When oxygen on the arsenic site neighboring beryllium on the gallium site in gallium arsenide (GaAs) (charge -1, spin 1/2, about Cs symmetry, nucleus: As with 4 Ga at 2.44 to 2.46 Å, 2.46 Å from the atom with the most spin, mean of 2 alike) is calculated with PBEsol on HSE06 geometries (remark: this charge is never the stable one), the arsenic-75 quadrupolar coupling constant C_Q is 25.0 MHz and the local spin population from Voronoi analysis is 0.044 electrons.